Simulation summary

Task: estimate the DFT-r2SCAN result for B2 CoAl (space group Pm-3m).
Answer: enthalpy of formation -0.54 eV/atom
As measured, it has a formation enthalpy of -110.5 kJ/mol (cubic, 298 K).

Task: estimate the DFT-r2SCAN result for LaGdBi (space group I4/mmm).
Answer: enthalpy of formation -0.90 eV/atom

Task: estimate the DFT-HSE06 result for Li4Pb2O3Cl2 (space group C2/m).
Answer: enthalpy of formation -1.55 eV/atom

Q: What does r2SCAN+U give for RbBiO2 (space group C2/c)?
A: The enthalpy of formation is -1.54 eV/atom.

Task: estimate the DFT-HSE06 result for Th2N2S (space group P-3m1).
Answer: enthalpy of formation -2.16 eV/atom

Q: What does rev-vdW-DF2 give for CsAs4O6F (space group P1)?
A: The enthalpy of formation is -1.48 eV/atom.

Task: estimate the DFT-PBEsol result for Tl3SnF5 (space group I4).
Answer: enthalpy of formation -1.84 eV/atom

Task: estimate the BEEF-vdW result for ScGa (space group P4/mmm).
Answer: enthalpy of formation -0.57 eV/atom

Task: estimate the DFT-r2SCAN result for LuHfTaO6 (space group Cc).
Answer: enthalpy of formation -3.56 eV/atom

Task: estimate the DFT-PBE result for Ta2VSiC (space group Cmcm).
Answer: enthalpy of formation -0.60 eV/atom

Q: What does DFT-PBEsol give for PdTl5Pb2 (space group I4/m)?
A: The enthalpy of formation is -0.04 eV/atom.

Q: What does DFT-r2SCAN give for Ta2WC3 (space group P63/mmc)?
A: The enthalpy of formation is -0.41 eV/atom.

Task: estimate the DFT-PBE result for CsMg2Au2 (space group I4/mmm).
Answer: enthalpy of formation -0.32 eV/atom

Task: estimate the r2SCAN+rVV10 result for TlAgLu2Se4 (space group R-3m).
Answer: enthalpy of formation -1.44 eV/atom

Q: What does DFT-r2SCAN give for cubic cesium tin chloride?
A: The enthalpy of formation is -1.64 eV/atom.

Task: estimate the r2SCAN+rVV10 result for Sr2LuTaO6 (space group R-3).
Answer: enthalpy of formation -3.54 eV/atom